Q: What does r2SCAN+rVV10 give for the reaction Al* + 3 Hdmae(g) → Al vacancy holding 3 H + Al(dmae)3(g) (dmae = 2-dimethylaminoethoxide) at a top Al atom (originally bonded to 3 O) on unmodified α-Al2O3(0001) surface (cell area 1.37 nm²) (remark: this method missed its lab check on which materials etch)?
A: The overall reaction energy per atom removed is -2.25 eV.

Task: estimate the rev-vdW-DF2//r2SCAN+rVV10 result for the reaction Mg* + 2 F* + Si(CH3)3(OCH3)(g) → Mg vacancy + MgF(OCH3)(g) + SiF(CH3)3(g) at a top Mg atom (originally bonded to 5 F) on (110)-oriented MgF2 surface (cell area 1.58 nm²) (remark: r2SCAN+rVV10 missed its lab check on which materials etch).
Answer: overall reaction energy per atom removed 5.58 eV

Q: What does r2SCAN+rVV10 give for the reaction Ga* + 3 F* + H(Me2amd)(g) → Ga vacancy + GaF2(Me2amd)(g) + HF(g) (Me2amd = N,N'-dimethylacetamidinate) at a top Ga atom (originally bonded to 5 F) on GaF3(01-12) (5-fold-coordinated site) (cell area 2.01 nm²) (remark: this method missed its lab check on which materials etch)?
A: The overall reaction energy per atom removed is 4.02 eV.

Q: What does r2SCAN+rVV10 give for the reaction Ga* + 3 F* + DME(g) → Ga vacancy + GaF3(DME)(g) (DME = 1,2-dimethoxyethane) at a top Ga atom (originally bonded to 3 F and 2 O) on (010) surface of fluorinated β-Ga2O3, 11.6 F atoms/nm² (cell area 1.37 nm²) (remark: not checked against measurements; the surface is metastable, as it has a lower form)?
A: The overall reaction energy per atom removed is 3.37 eV.

Task: estimate the HSE06-D3(BJ)//r2SCAN+rVV10 result for the reaction Ni* + 2 F* + Hhfac(g) → Ni vacancy + NiF(hfac)(g) + HF(g) at a top Ni atom (originally bonded to 5 F) on NiF2(110) (1.20 nm² cell) (remark: r2SCAN+rVV10 missed its lab check on which materials etch).
Answer: overall reaction energy per atom removed 4.37 eV

Task: estimate the r2SCAN+rVV10 result for the reaction Sn* + 4 F* + PMe3(g) → Sn vacancy + SnF4(PMe3)(g) at a top Sn atom (originally bonded to 6 F) on (001)-oriented SnF4 surface (cell area 1.65 nm²) (remark: not checked against measurements).
Answer: overall reaction energy per atom removed 2.97 eV

Task: estimate the HSE06-D3(BJ)//r2SCAN+rVV10 result for the etch reaction AlF3(s) + 2 NH3(g) → AlF3(NH3)2(g) of bulk AlF3 [R-3c] (remark: only r2SCAN+rVV10 has a lab check's verdict).
Answer: overall reaction energy per atom removed 0.42 eV

Q: What does r2SCAN+rVV10 give for the reaction Zn* + 2 F* + 2 HNMe2(g) → Zn vacancy + Zn(NMe2)2(g) + 2 HF(g) at a top Zn atom (originally bonded to 4 F and 1 O) on fluorinated ZnO(10-10) in the wurtzite structure, 11.9×10¹⁴ F/cm² (cell area 1.34 nm²) (remark: this method missed its lab check on which materials etch; the last uptake includes an O atom's return to its site; the surface is metastable, as it has a lower form)?
A: The overall reaction energy per atom removed is 4.00 eV.

Task: estimate the RPBE//r2SCAN+rVV10 result for the reaction La* + 3 Cl* + 3 H2(g) → La vacancy + LaH3(g) + 3 HCl(g) at a top La atom (originally bonded to 8 Cl) on (10-10)-oriented LaCl3 surface (cell area 1.96 nm²) (remark: r2SCAN+rVV10 missed its lab check on which materials etch).
Answer: overall reaction energy per atom removed 9.25 eV

Q: What does r2SCAN+rVV10 give for the reaction In* + 3 F* + Ga(NMe2)3(g) → In vacancy + InF2(NMe2)(g) + GaF(NMe2)2(g) at a top In atom (originally bonded to 3 O and 3 F) on fluorinated bixbyite In2O3(111), with 3.4 F per nm² (1.78 nm² cell) (remark: this method missed its lab check on which materials etch)?
A: The overall reaction energy per atom removed is 6.29 eV.

Task: estimate the HSE06-D3(BJ)//r2SCAN+rVV10 result for the etch reaction HfF4(s) + 2 Hacac(g) → HfF2(acac)2(g) + 2 HF(g) of HfF4 bulk phase [C2/c] (remark: only r2SCAN+rVV10 has a lab check's verdict).
Answer: overall reaction energy per atom removed 1.83 eV

Q: What does r2SCAN+rVV10 give for the etch reaction ZrF4(s) + CH4(g) → ZrF3(CH3)(g) + HF(g) of ZrF4 bulk phase [C2/c]?
A: The overall reaction energy per atom removed is 4.98 eV.

Q: What does ωB97M-V//r2SCAN+rVV10 give for the etch reaction LaF3(s) + C2H6(g) → LaF2(C2H5)(g) + HF(g) of LaF3 bulk phase [P-3c1] (remark: only r2SCAN+rVV10 has a lab check's verdict)?
A: The overall reaction energy per atom removed is 7.52 eV.

Task: estimate the r2SCAN+rVV10 result for the reaction Ni* + 2 Cl* + 2 Hdmae(g) → Ni vacancy + Ni(dmae)2(g) + 2 HCl(g) (dmae = 2-dimethylaminoethoxide) at a top Ni atom (originally bonded to 5 Cl) on NiCl2(10-14) (1.44 nm² cell) (remark: this method missed its lab check on which materials etch; another spin state is close in energy).
Answer: overall reaction energy per atom removed 3.01 eV

Q: What does RPBE//r2SCAN+rVV10 give for the etch reaction YF3(s) + C2H6(g) → YF2(C2H5)(g) + HF(g) of bulk YF3 [Pnma] (remark: only r2SCAN+rVV10 has a lab check's verdict)?
A: The overall reaction energy per atom removed is 5.31 eV.

Q: What does r2SCAN+rVV10 give for the reaction Zr* + 4 F* + 2 NH3(g) → Zr vacancy + ZrF4(NH3)2(g) at a top Zr atom (originally bonded to already come out onto the surface, 6.4 Å from its site, and has 6 F) on surface-fluorinated monoclinic ZrO2(-111) (F coverage: 18.0 atoms/nm²) (for a reconstructed variant of the surface, lateral cell area 1.33 nm²) (remark: not checked against measurements; the surface has many rebuilt forms, and lower ones may exist; the surface is metastable, as it has a lower form)?
A: The overall reaction energy per atom removed is 0.61 eV.

Q: What does RPBE//r2SCAN+rVV10 give for the reaction Cu* + Cl* + CH3COOH(g) → Cu vacancy + Cu(CH3COO)(g) + HCl(g) at a top Cu atom (originally bonded to 3 Cl) on CuCl(110) (1.60 nm² cell) (remark: r2SCAN+rVV10 missed its lab check on which materials etch; the whole slab distorted, so it may not be the real surface)?
A: The overall reaction energy per atom removed is 2.49 eV.

Task: estimate the ωB97M-V//r2SCAN+rVV10 result for the etch reaction BaF2(s) + Hacac(g) → BaF(acac)(g) + HF(g) of bulk BaF2 [Fm-3m] (remark: only r2SCAN+rVV10 has a lab check's verdict).
Answer: overall reaction energy per atom removed 3.77 eV

Task: estimate the rev-vdW-DF2//r2SCAN+rVV10 result for the reaction Zn* + 2 F* + Sn(acac)2(g) → Zn vacancy + ZnF(acac)(g) + SnF(acac)(g) at a top Zn atom (originally bonded to 5 F) on (110)-oriented ZnF2 surface (cell area 1.65 nm²) (remark: r2SCAN+rVV10 missed its lab check on which materials etch).
Answer: overall reaction energy per atom removed 2.45 eV

Task: estimate the RPBE//r2SCAN+rVV10 result for the reaction Ru* + HCOOH(g) → Ru(HCOO)(g) + 0.5 H2(g) at the added Ru atom (originally bonded to 3 Ru) on Ru(0001) with an adatom (cell area 1.57 nm²) (remark: not checked against measurements; its electronic state is in doubt).
Answer: overall reaction energy per atom removed 3.52 eV

Task: estimate the r2SCAN+rVV10 result for the reaction Cu* + CH3OH(g) → Cu vacancy holding 1 H + Cu(OCH3)(g) at a top Cu atom (originally bonded to 1 O) on bare Cu2O(111) (1.24 nm² cell) (remark: this method missed its lab check on which materials etch; its electronic state is in doubt).
Answer: overall reaction energy per atom removed 2.96 eV

Task: estimate the ωB97M-V//r2SCAN+rVV10 result for the reaction Hf* + 4 F* + HCl(g) → HfF3Cl(g) + HF(g) at the added Hf atom (originally bonded to 6 F) on HfF4(100) with one added HfF4 unit (1.52 nm² cell) (remark: r2SCAN+rVV10 missed its lab check on which materials etch).
Answer: overall reaction energy per atom removed 2.34 eV

Q: What does HSE06-D3(BJ)//r2SCAN+rVV10 give for the reaction In* + 3 F* + 3 Si(CH3)3(OCH3)(g) → In vacancy + In(OCH3)3(g) + 3 SiF(CH3)3(g) at a top In atom (originally bonded to 6 F) on (01-12)-oriented InF3 surface (cell area 1.17 nm²) (remark: r2SCAN+rVV10 missed its lab check on which materials etch)?
A: The overall reaction energy per atom removed is 4.34 eV.

Task: estimate the HSE06-D3(BJ)//r2SCAN+rVV10 result for the reaction Zn* + 2 Cl* + en(g) → Zn vacancy + ZnCl2(en)(g) (en = ethylenediamine) at a top Zn atom (originally bonded to 4 Cl) on (100) surface of δ-ZnCl2 (cell area 1.82 nm²) (remark: not checked against measurements).
Answer: overall reaction energy per atom removed 0.92 eV

Task: estimate the ωB97M-V//r2SCAN+rVV10 result for the reaction Y* + 3 HCl(g) + TMEDA(g) → Y vacancy holding 3 H + YCl3(TMEDA)(g) (TMEDA = tetramethylethylenediamine) at a top Y atom (originally bonded to 5 O) on clean bixbyite Y2O3(111) (cell area 1.94 nm²) (remark: not checked against measurements).
Answer: overall reaction energy per atom removed -2.62 eV

Q: What does HSE06-D3(BJ)//r2SCAN+rVV10 give for the reaction Pb* + 2 F* + Sn(acac)2(g) → Pb vacancy + PbF(acac)(g) + SnF(acac)(g) at a top Pb atom (originally bonded to 7 F) on β-PbF2(111) (1.35 nm² cell) (remark: r2SCAN+rVV10 missed its lab check on which materials etch; the vacancy's form may be peculiar to r2SCAN+rVV10)?
A: The overall reaction energy per atom removed is 2.59 eV.

Task: estimate the ωB97M-V//r2SCAN+rVV10 result for the reaction Sc* + 3 F* + 3 H(Me2amd)(g) → Sc vacancy + Sc(Me2amd)3(g) + 3 HF(g) (Me2amd = N,N'-dimethylacetamidinate) at a top Sc atom (originally bonded to 5 F) on ScF3(100) (5-fold-coordinated site) (cell area 1.62 nm²) (remark: r2SCAN+rVV10 missed its lab check on which materials etch; the vacancy's form may be peculiar to r2SCAN+rVV10).
Answer: overall reaction energy per atom removed 6.43 eV

Task: estimate the HSE06-D3(BJ)//r2SCAN+rVV10 result for the etch reaction CdF2(s) + 2 Hhfac(g) → Cd(hfac)2(g) + 2 HF(g) of CdF2 bulk phase [Fm-3m] (remark: only r2SCAN+rVV10 has a lab check's verdict).
Answer: overall reaction energy per atom removed 1.78 eV

Q: What does r2SCAN+rVV10 give for the reaction Al* + 3 F* + 2 Ga(NMe2)3(g) → Al vacancy + AlF(NMe2)2(g) + 2 GaF(NMe2)2(g) at a top Al atom (originally bonded to 4 F and 2 O) on amorphous AlOF model (for a reconstructed variant of the surface, lateral cell area 1.39 nm²) (remark: this method missed its lab check on which materials etch; one site of one small amorphous model)?
A: The overall reaction energy per atom removed is 6.13 eV.

Q: What does rev-vdW-DF2//r2SCAN+rVV10 give for the reaction Hf* + 4 F* + 4 SiH4(g) → Hf vacancy + HfH4(g) + 4 SiH3F(g) at a top Hf atom (originally bonded to 5 F and 1 O) on F-covered amorphous HfO2 (6.7 F atoms/nm²) (cell area 1.19 nm²) (remark: r2SCAN+rVV10 missed its lab check on which materials etch; one patch of a glass that a learned potential made; the surface is metastable, as it has a lower form)?
A: The overall reaction energy per atom removed is 8.42 eV.

Task: estimate the ωB97M-V//r2SCAN+rVV10 result for the etch reaction 1/2 Sc2O3(s) + 3 Hacac(g) → Sc(acac)3(g) + 1.5 H2O(g) of bulk Sc2O3 [Ia-3] (remark: only r2SCAN+rVV10 has a lab check's verdict).
Answer: overall reaction energy per atom removed -0.27 eV

Q: What does ωB97M-V//r2SCAN+rVV10 give for the reaction Cr* + 3 Hhfac(g) → Cr vacancy holding 3 H + Cr(hfac)3(g) at a top Cr atom (originally bonded to 5 O) on clean (01-12) surface of Cr2O3 (cell area 1.32 nm²) (remark: r2SCAN+rVV10 missed its lab check on which materials etch)?
A: The overall reaction energy per atom removed is -2.60 eV.